DFT (r2SCAN) run on KPt2S3 (R-3m), P substituting for S, 1 in 12 (remark: doubtful: the moment doesn't fit the electron count, so bands are partly filled on this k-mesh) finished: net magnetic moment of the simulation cell (spin only) = 0.875 μB, highest spin magnetic moment among all atomic sites = 0.159 μB
DFT (PBE) run on AlGaN2 (Pmc21), point defect Hg_Ga, substituted fraction x = 1/8 finished: net magnetic moment of the simulation cell (spin only) = 1 μB, highest spin magnetic moment among all atomic sites = 0.176 μB
PBE+D3(BJ) run on MoSe2 (P63/mmc), point defect Bi_Mo, biaxial ε∥ = -3% on (0001), doping level 1/8 (remark: doubtful: the moment doesn't fit the electron count, so bands are partly filled on this k-mesh) finished: net magnetic moment of the simulation cell (spin only) = 0.623 μB, highest spin magnetic moment among all atomic sites = 0.060 μB
PBEsol+U+D3 run on PbCa2O4 (Pbam), neutral point defect V_Ca, 28-atom simulation cell finished: net magnetic moment of the simulation cell (spin only) = 1.998 μB, highest spin magnetic moment among all atomic sites = 0.494 μB
DFT (PBE) run on BaMgMnO3 (C2), Ga substituting for Mg, 1 in 6 (remark: doubtful) finished: net magnetic moment of the simulation cell (spin only) = 0.041 μB, highest spin magnetic moment among all atomic sites = 4.208 μB
DFT (PBEsol) run on NbTa3O10 (Amm2), neutral point defect V_Ta (site 2 of 3), 28-atom simulation cell finished: net magnetic moment of the simulation cell (spin only) = 5 μB
PBE+D4 run on zinc-blende ZnS (F-43m), N substituting for S, 25% N (remark: doubtful) finished: net magnetic moment of the simulation cell (spin only) = 0.287 μB, highest spin magnetic moment among all atomic sites = 0.070 μB
DFT (PBEsol) run on CsRbIn2Te4 (C2), P substituting for Te (site 2 of 2), 1 in 16 finished: net magnetic moment of the simulation cell (spin only) = 1 μB, highest spin magnetic moment among all atomic sites = 0.350 μB
DFT (r2SCAN) run on FeCrO3 (R-3), point defect Ni_Fe, substituted fraction x = 1/8 finished: net magnetic moment of the simulation cell (spin only) = 14 μB, highest spin magnetic moment among all atomic sites = 3.765 μB
DFT (PBEsol) run on In2S3 (Cc), Mg substituting for In (4-fold site), 25% Mg finished: net magnetic moment of the simulation cell (spin only) = 1 μB, highest spin magnetic moment among all atomic sites = 0.329 μB
DFT (PBEsol) run on Al2GaN3 (Cmc21), point defect Mg_Ga, substituted fraction x = 1/4 (remark: doubtful) finished: net magnetic moment of the simulation cell (spin only) = 0.438 μB, highest spin magnetic moment among all atomic sites = 0.081 μB
DFT (PBEsol) run on C15 Co2Ta (Fd-3m), point defect Mo_Ta, dopant: Mo, 25% (remark: doubtful) finished: net magnetic moment of the simulation cell (spin only) = 2.56 μB
DFT (LDA) run on TiZrS4 (P-3m1), neutral point defect V_Zr, 24-atom simulation cell (remark: doubtful: the moment doesn't fit the electron count, so bands are partly filled on this k-mesh) finished: net magnetic moment of the simulation cell (spin only) = 1.424 μB, highest spin magnetic moment among all atomic sites = 0.220 μB
DFT (r2SCAN) run on Sn2KAsBr2 (P-6m2), neutral point defect V_Br, 24-atom simulation cell (remark: doubtful: the moment doesn't fit the electron count, so bands are partly filled on this k-mesh) finished: net magnetic moment of the simulation cell (spin only) = 0.555 μB, highest spin magnetic moment among all atomic sites = 0.061 μB
DFT (r2SCAN) run on CdZn2Te3 (P3m1), neutral F interstitial, 24-atom cell (remark: doubtful) finished: net magnetic moment of the simulation cell (spin only) = 0.421 μB, highest spin magnetic moment among all atomic sites = 0.057 μB
revPBE run on Zn2MgO3 (P3m1), neutral point defect V_Zn (site 2 of 4), 36-atom simulation cell (remark: doubtful: the moment doesn't fit the electron count, so bands are partly filled on this k-mesh) finished: net magnetic moment of the simulation cell (spin only) = 1.75 μB, highest spin magnetic moment among all atomic sites = 0.252 μB
DFT (PBE) run on ZrHfS4, neutral point defect V_S (next to 2 Hf and 1 Zr) in a sheet, 36-atom simulation cell (remark: doubtful) finished: net magnetic moment of the simulation cell (spin only) = 0.201 μB, highest spin magnetic moment among all atomic sites = 0.040 μB
DFT (PBEsol) run on GaAlP2 (R3m), neutral Al-on-P antisite (next to 1 Al and 3 Ga), 28-atom cell (remark: doubtful: the moment doesn't fit the electron count, so bands are partly filled on this k-mesh) finished: net magnetic moment of the simulation cell (spin only) = 1.773 μB, highest spin magnetic moment among all atomic sites = 0.128 μB
optB88-vdW run on NaCl-type NaBr, point defect S_Br, substituted fraction x = 1/16 finished: net magnetic moment of the simulation cell (spin only) = 1 μB, highest spin magnetic moment among all atomic sites = 0.788 μB
DFT (PBEsol) run on SnSiC2 (P3m1), point defect Sb_Sn (site 1 of 3), substituted fraction x = 1/9 (remark: doubtful) finished: net magnetic moment of the simulation cell (spin only) = 0.263 μB, highest spin magnetic moment among all atomic sites = 0.012 μB
DFT (PBEsol) run on Al7P3As2Sb2 (R3m), neutral Sb vacancy (site 1 of 2), 56-atom cell (remark: doubtful) finished: net magnetic moment of the simulation cell (spin only) = 0.933 μB
DFT (LDA) run on Sn3S5Se (P3m1), P substituting for S (site 1 of 5), 1 in 20 (remark: doubtful: the moment doesn't fit the electron count, so bands are partly filled on this k-mesh) finished: net magnetic moment of the simulation cell (spin only) = 0.822 μB, highest spin magnetic moment among all atomic sites = 0.141 μB
DFT (LDA) run on ScSbSeTe2 (Cm), Ge substituting for Sc (9-fold site), 1 in 6 (remark: doubtful) finished: net magnetic moment of the simulation cell (spin only) = 0.047 μB, highest spin magnetic moment among all atomic sites = 0.008 μB
DFT (PBE) run on GeSi3O8 (P-4), point defect Ga_Si (site 2 of 2), substituted fraction x = 1/6 finished: net magnetic moment of the simulation cell (spin only) = 1.001 μB, highest spin magnetic moment among all atomic sites = 0.361 μB
DFT (LDA) run on S (P3121), point defect Br_S, biaxial ε∥ = +1.5% on (0001), doping level 1/24 finished: net magnetic moment of the simulation cell (spin only) = 0.999 μB, highest spin magnetic moment among all atomic sites = 0.238 μB
DFT (PBE) run on ZnMg4O5 (C2/m), point defect Cu_Mg (site 2 of 2), substituted fraction x = 1/20 finished: net magnetic moment of the simulation cell (spin only) = 0.999 μB, highest spin magnetic moment among all atomic sites = 0.585 μB
DFT (r2SCAN) run on Ca2SrF6 (I4/mmm), neutral point defect V_F (10-fold site), 36-atom simulation cell finished: net magnetic moment of the simulation cell (spin only) = 1 μB, highest spin magnetic moment among all atomic sites = 0.027 μB
DFT (PBE) run on Hf5S8Se2 (P-3m1), I substituting for Se, 1 in 6 (remark: doubtful) finished: net magnetic moment of the simulation cell (spin only) = 0.000 μB, highest spin magnetic moment among all atomic sites = 0.000 μB
DFT (r2SCAN) run on Si2N2O (Cmc21), Sb substituting for Si, 1 in 12 finished: net magnetic moment of the simulation cell (spin only) = 0.999 μB, highest spin magnetic moment among all atomic sites = 0.229 μB
DFT (PBE) run on NbTaLi2O6 (R3), neutral point defect V_Nb, 40-atom simulation cell finished: net magnetic moment of the simulation cell (spin only) = 5 μB, highest spin magnetic moment among all atomic sites = 0.815 μB
DFT (PBEsol) run on PbSO3 (P21/m), Ga substituting for Pb, 1 in 6 finished: net magnetic moment of the simulation cell (spin only) = 1 μB
DFT (r2SCAN) run on Ti2CaPbO6 (Pmm2), point defect F_O (site 2 of 4), dopant: F, 16.7% (remark: doubtful) finished: net magnetic moment of the simulation cell (spin only) = 1 μB, highest spin magnetic moment among all atomic sites = 0.515 μB